Simulation summary

compound & functional & remark & result \\
\hline
Ge with 39% Si, doped with 10^19.9 cm⁻³ Ga, grown at 900 °C & HSE (25% exact exchange in Si, 33% in Ge) defect energies in mass action & - & log10 of the holes per cm³ 19.90; log10 of the solubility per cm³ 20.42; supersaturation -0.286 eV \\
WSe$_2$:Ta ([Ta] = 10^20.7 cm⁻³, growth temperature 1100 °C, anion share 0.7) & VASP (PBEsol) & - & log10 of the holes per cm³ 20.70; log10 of the solubility per cm³ 21.18; supersaturation -0.346 eV \\
MgTe with 10% ZnTe, doped with 10^19.4 cm⁻³ N, grown at 300 °C with anion share 0.7 and 10^0 bar of hydrogen & VASP (PBEsol with hybrid band edges) & - & log10 of the holes per cm³ 11.52; log10 of the compensating charge per cm³ 12.74; supersaturation 0.569 eV \\
Al-doped 4H-SiC (10^20.1 cm⁻³) grown at 1400 °C with an anion share of 1 & HSE06 defect energies in mass action & - & log10 of the holes per cm³ 19.01; supersaturation 0.616 eV \\
Ge, doped with 10^20.21 cm⁻³ B and 10^15 cm⁻³ C, grown at 450 °C & VASP (PBEsol with hybrid band edges) & - & log10 of the holes per cm³ 20.20; supersaturation 1.39 eV \\
ZnTe:Cu ([Cu] = 10^19.2 cm⁻³, growth temperature 850 °C, anion share 1) & HSE (33% exact exchange) defect energies in mass action & - & log10 of the holes per cm³ 18.58 \\
CdTe:Li ([Li] = 10^19.3 cm⁻³, growth temperature 1000 °C, anion share 1) & VASP (PBEsol) & - & log10 of the holes per cm³ 19.35; acceptor level 0.0498 eV; log10 of the solubility per cm³ 21.42; supersaturation -0.545 eV \\
tantalum-doped WSe$_2$ containing 20 mol% WS$_2$, with a dopant concentration of 10^20.61 cm⁻³, grown at 1100 °C and anion share 0.8 & VASP (PBEsol with hybrid band edges) & - & log10 of the holes per cm³ 20.61; acceptor level 0.167 eV; supersaturation -0.0333 eV \\
beryllium-doped GaAs containing 50 mol% GaSb, with a dopant concentration of 10^19.5 cm⁻³, grown at 550 °C and anion share 0.3 & our DFT code (r²SCAN) & - & log10 of the holes per cm³ 19.50; supersaturation -0.190 eV \\
crystal of germanium grown at 700 °C with gallium impurities at a density of 10^20.3 cm⁻³ & HSE (25% exact exchange in Si, 33% in Ge) defect energies with mass action & - & log10 of the holes per cm³ 20.30 \\
crystal of MoS$_2$ with niobium doping of 10^19.9 per cm³, thermally annealed at 425 °C following 900 °C growth at anion share 0.4 under hydrogen at 10^−3.5 bar & our DFT code (r²SCAN) & hydrogen from H2 or its compound with the anion, whichever gives it the lower chemical potential & log10 of the holes per cm³ 19.90; log10 of the solubility per cm³ 20.45; supersaturation -0.299 eV \\
WS2 with 25% MoS2, doped with 10^20.65 cm⁻³ Ta, grown at 1100 °C with anion share 0.6 & VASP (PBEsol with hybrid band edges) & - & log10 of the holes per cm³ 20.65; log10 of the solubility per cm³ 20.58; supersaturation 0.0530 eV \\
ZnTe:P ([P] = 10^16.05 cm⁻³, growth temperature 575 °C, anion share 1) & VASP (PBEsol with hybrid band edges) & - & log10 of the holes per cm³ 16.37; acceptor level 0.0447 eV; supersaturation -0.292 eV \\
WS$_2$:Ta ([Ta] = 10^17 cm⁻³, growth temperature 900 °C, anion share 0) & VASP (PBEsol with hybrid band edges) & - & log10 of the holes per cm³ 16.19; supersaturation -1.51 eV \\
crystal of silicon grown at 750 °C with boron impurities at a density of 10^19.9 cm⁻³ & VASP (PBEsol with hybrid band edges) & - & log10 of the holes per cm³ 19.90; acceptor level 0.0274 eV; supersaturation 0.401 eV \\
GaP:Zn,S ([Zn] = 10^17.5 cm⁻³, [S] = 10^17.3 cm⁻³) grown at 1000 °C with anion share 0 & VASP (PBEsol) & - & log10 of the holes per cm³ 17.01; log10 of the compensating charge per cm³ 17.3; log10 of the solubility per cm³ 19.87; supersaturation -0.766 eV \\
GaSe:Zn ([Zn] = 10^17.5 cm⁻³, growth temperature 700 °C, anion share 1) & our DFT code (r²SCAN) & - & log10 of the holes per cm³ 16.94; acceptor level 0.149 eV; log10 of the compensating charge per cm³ 12.74; supersaturation -0.0812 eV \\
cadmium-doped InSe containing 10 mol% GaSe, with a dopant concentration of 10^17.6 cm⁻³, grown at 650 °C and anion share 0.9 & our DFT code (r²SCAN) & - & log10 of the holes per cm³ 17.43; log10 of the solubility per cm³ 17.80; supersaturation -0.0468 eV \\
solid solution of 9 mol% GaSb in GaAs, Zn-doped at a level of 10^18.05 cm⁻³, grown under hydrogen (10^−1 bar, 675 °C, anion share 0.83) and thermally annealed at 400 °C & HSE (33% exact exchange) defect energies in mass action & - & log10 of the holes per cm³ 17.98; log10 of the solubility per cm³ 19.67; supersaturation -0.629 eV \\
BP:Be ([Be] = 10^19.1 cm⁻³, growth temperature 1100 °C, anion share 0.7) & our DFT code (r²SCAN) & - & log10 of the holes per cm³ 19.04; log10 of the compensating charge per cm³ 13.03; supersaturation 0.132 eV \\
SnS:Na ([Na] = 10^19.6 cm⁻³, growth temperature 500 °C, anion share 1) & VASP (PBEsol) & - & log10 of the holes per cm³ 19.82; log10 of the solubility per cm³ 20.48; supersaturation -0.300 eV \\
silicon grown at 750 °C under a hydrogen partial pressure of 10^0 bar with gallium and tin concentrations of 10^18.7 and 10^20 cm⁻³ respectively & VASP (PBEsol with hybrid band edges) & - & log10 of the holes per cm³ 18.57; log10 of the compensating charge per cm³ 13.2 \\
MgTe containing 40% ZnTe, grown at 1000 °C at an anion share of 1 and doped with lithium (10^20.6 cm⁻³) and aluminum (10^20.5 cm⁻³) & our DFT code (r²SCAN) & - & log10 of the holes per cm³ 19.66; log10 of the solubility per cm³ 21.07; supersaturation -0.125 eV \\
crystal of silicon grown at 1200 °C with gallium impurities at a density of 10^19.71 cm⁻³ & our DFT code (r²SCAN) & - & log10 of the holes per cm³ 19.71; supersaturation -0.393 eV \\